First-principles data

Crystal & Symmetry & System & Functional & Remark & Surface energy per unit area [J m⁻²] \\
\hline
Zr4AuAg(110) & P4/mmm, No. 123 & 4.6 Å film & r2SCAN+D3(BJ) & - & 1.99 \\
SrMnNiAs2(100) & I-4m2, No. 119 & 8.0 Å film & PBEsol & - & 1.03 \\
Pt2GeSi(010) & Pmc2_1, No. 26 & 12.0 Å film & PBEsol & - & 1.99 \\
Co2Ni & I41/amd & (001) surface, 10.3 Å film & PBEsol & - & 2.82 \\
RhCu2(0001) & P-3m1, No. 164 & 18.8 Å film & r2SCAN & - & 1.83 \\
Ti4In(010) & Immm, No. 71 & 3.9 Å film & PET-MAD-S 1.6 (machine-learned potential) & - & 1.80 \\
CoNi2(010) & C2/c, No. 15 & 11.0 Å film & MACE-MPA-0 (machine-learned potential) & - & 2.69 \\
CaPtP(11-20) & P6_3/mmc, No. 194 & 6.0 Å film & HSE06 & doubtful: it includes the strain energy of another functional's geometry & 1.30 \\
Zr2PtGa2(100) & P4/mbm, No. 127 & 6.5 Å film & MACE-MPA-0 (machine-learned potential) & - & 1.65 \\
lanthanum vanadate(001) & I4_1/a, No. 88 & 11.9 Å film & MACE-MPA-0 (machine-learned potential) & - & 0.69 \\
strontium zinc oxide(010) & Pnma, No. 62 & 8.3 Å film & SevenNet-0 (machine-learned potential) & - & 1.17 \\
Rh4PdGa5(110) & P4/mmm, No. 123 & 8.4 Å film & r2SCAN & doubtful: it includes the strain energy of another functional's geometry & 1.29 \\